DFT results

At the DFT-PBEsol level, MoMg6 in Fm-3m shows a D(E) averaged from about 0.2 eV below to about 0.2 eV above EF of 0.894 states/eV per atom, an isotropic shear modulus μ (Hill approximation) of 23.75 GPa, a VRH Young's modulus of 61.87 GPa, a C11 of 71.29 GPa, a C12 of 42.73 GPa and a C44 of 33.39 GPa. According to WC, dititanium trisulfide in R-3 (under uniaxial strain of +3% in the [11-20] direction) has a D(E) averaged from about 0.2 eV below to about 0.2 eV above EF of 0.665 states/eV per atom. At the MS1 level, ordered Sn0.5Ge2.5Pb in Pmm2 (under uniaxial strain of -0.75% in the [001] direction) shows a D(E) averaged from about 0.2 eV below to about 0.2 eV above EF of 0.128 states/eV per atom. At the DFT-PBEsol level, CrCo2PdN in P4/mmm shows a D(E) averaged from about 0.2 eV below to about 0.2 eV above EF of 1.131 states/eV per atom, a spin polarisation in the vicinity of the Fermi level of 4.83 % and a largest local magnetic moment (spin contribution) of 1.686 μB. At the DFT-PBEsol level, PbNb2S6 in P-31m shows a D(E) averaged from about 0.2 eV below to about 0.2 eV above EF of 0.111 states/eV per atom, an isotropic shear modulus μ (Hill approximation) of 14.17 GPa, a VRH Young's modulus of 38.45 GPa, a C11 of 84.33 GPa, a C12 of 60.43 GPa and a C13 of 30.21 GPa. At the TASK level, Hf2VPb in P4/mmm shows a D(E) averaged from about 0.2 eV below to about 0.2 eV above EF of 0.632 states/eV per atom and a mean magnitude of the group velocity on the Fermi surface of 3.856 10⁵ m/s. According to DFT-PBEsol, NbMo in Cmmm has a D(E) averaged from about 0.2 eV below to about 0.2 eV above EF of 0.600 states/eV per atom, a mean magnitude of the group velocity on the Fermi surface of 7.860 10⁵ m/s and a structural energy difference relative to the Imm2 form of 15.87 meV per atom. According to DFT (LDA), Si7C in Pm ((100) in-plane biaxial strain of +3%, no out-of-plane cell relaxation) has a D(E) averaged from about 0.2 eV below to about 0.2 eV above EF of 0.076 states/eV per atom. At the DFT-r2SCAN level, Bi5As4Te in Immm (under an applied pressure of 2 GPa) shows a D(E) averaged from about 0.2 eV below to about 0.2 eV above EF of 0.348 states/eV per atom. According to WC, CaPdP in P6_3/mmc ((10-10)-plane biaxial strain: -1%) has a D(E) averaged from about 0.2 eV below to about 0.2 eV above EF of 0.624 states/eV per atom. According to HLE17, AgPt4Zn3 in I4/mmm has a D(E) averaged from about 0.2 eV below to about 0.2 eV above EF of 0.242 states/eV per atom. At the LDA (VWN) level, Zn4NiCuGa2 in P4/mmm (remark: doubtful) shows a D(E) averaged from about 0.2 eV below to about 0.2 eV above EF of 0.304 states/eV per atom. According to TASK, CuTi4Al5 in P4/mmm has a D(E) averaged from about 0.2 eV below to about 0.2 eV above EF of 0.590 states/eV per atom. At the DFT (LDA) level, WPd4 in I4/m (remark: doubtful: the average over energy may be far from the value at the Fermi level itself, and can even change the other way) shows a D(E) averaged from about 0.2 eV below to about 0.2 eV above EF of 0.762 states/eV per atom. According to DFT (LDA), antiperovskite Lu3AlC (lattice fixed to that of Lu3TlC) has a D(E) averaged from about 0.2 eV below to about 0.2 eV above EF of 0.244 states/eV per atom. According to DFT-r2SCAN, InGaAsSb in P3m1 (lattice fixed to that of InGaPSb) has a D(E) averaged from about 0.2 eV below to about 0.2 eV above EF of 0.076 states/eV per atom. According to DFT-PBEsol, Hf3FeIr2 in P4/mmm (lattice fixed to that of Hf3FeCo2) has a D(E) averaged from about 0.2 eV below to about 0.2 eV above EF of 0.822 states/eV per atom, a spin polarisation in the vicinity of the Fermi level of 13.55 % and a largest local magnetic moment (spin contribution) of 0.830 μB. According to HSEsol, MgSc2Co in P4/mmm has a D(E) averaged from about 0.2 eV below to about 0.2 eV above EF of 0.222 states/eV per atom, a spin polarisation in the vicinity of the Fermi level of 81.04 % and a largest local magnetic moment (spin contribution) of 1.671 μB. At the DFT-PBEsol level, Pd2CuIn in P4/mmm ((110)-plane biaxial strain: -1%) shows a D(E) averaged from about 0.2 eV below to about 0.2 eV above EF of 0.203 states/eV per atom, a mean magnitude of the group velocity on the Fermi surface of 6.446 10⁵ m/s, an energy relative to the unstrained structure of 2.487 meV per atom and a mean in-plane normal stress in the tension-positive convention of -2.644 GPa. According to DFT-r2SCAN, HfTi4MoSi4 in P4/m (under uniaxial strain of -1.2% in the [110] direction) has a D(E) averaged from about 0.2 eV below to about 0.2 eV above EF of 0.443 states/eV per atom, an energy relative to the unstrained structure of 1.997 meV per atom and a uniaxial stress (tension positive) of -3.179 GPa. According to DFT-r2SCAN, Mo3Cu in Pm-3n (lattice fixed to that of Mo3Pt) has a D(E) averaged from about 0.2 eV below to about 0.2 eV above EF of 0.793 states/eV per atom. At the DFT-HSE06 level, SrCu in P6_3/mmc shows a D(E) averaged from about 0.2 eV below to about 0.2 eV above EF of 0.465 states/eV per atom, an isotropic shear modulus μ (Hill approximation) of 10.80 GPa, a VRH Young's modulus of 27.95 GPa, a C11 of 48.23 GPa, a C12 of 21.00 GPa and a C13 of 9.94 GPa. According to DFT (LDA), As4Te3 in R-3m has a D(E) averaged from about 0.2 eV below to about 0.2 eV above EF of 0.073 states/eV per atom. At the LDA (VWN) level, SrCaAu2Ga2 in P-3m1 (-3% uniaxial strain along [0001]) (remark: doubtful: the k-mesh, or the interpolation on it, may be too coarse) shows a D(E) averaged from about 0.2 eV below to about 0.2 eV above EF of 0.569 states/eV per atom. According to OFR2, ZrIn2Ga in I4/mmm has a D(E) averaged from about 0.2 eV below to about 0.2 eV above EF of 0.300 states/eV per atom and a mean magnitude of the group velocity on the Fermi surface of 7.238 10⁵ m/s. According to DFT-PBEsol, Ti5Co4Al in P4/mmm (-2% biaxial strain in the (110) plane) (remark: doubtful) has a D(E) averaged from about 0.2 eV below to about 0.2 eV above EF of 1.074 states/eV per atom, a spin polarisation in the vicinity of the Fermi level of 5.65 % and an energy relative to the unstrained structure of 8.611 meV per atom. At the DFT-PBEsol level, TaIrCo2 in Amm2 shows a D(E) averaged from about 0.2 eV below to about 0.2 eV above EF of 0.776 states/eV per atom. According to r2SCAN+rVV10, Y4Ru4Ga in C2/m (lattice fixed to that of Y4Co4Ga) has a D(E) averaged from about 0.2 eV below to about 0.2 eV above EF of 0.932 states/eV per atom. According to SOGGA, MgZnLa2Sn2 in Immm has a D(E) averaged from about 0.2 eV below to about 0.2 eV above EF of 0.520 states/eV per atom. According to mBEEF, MoCo4Ga3 in I4/mmm has a D(E) averaged from about 0.2 eV below to about 0.2 eV above EF of 0.359 states/eV per atom, a spin polarisation in the vicinity of the Fermi level of 51.44 % and a largest local magnetic moment (spin contribution) of 0.927 μB. According to EV93, Hf2Ge in I4/mcm ((110)-plane biaxial strain: +0.8%) (remark: doubtful) has a D(E) averaged from about 0.2 eV below to about 0.2 eV above EF of 0.383 states/eV per atom. According to MGGAC, SnSi8C in R3m (under uniaxial strain of -2.4% in the [11-20] direction) has a D(E) averaged from about 0.2 eV below to about 0.2 eV above EF of 0.100 states/eV per atom.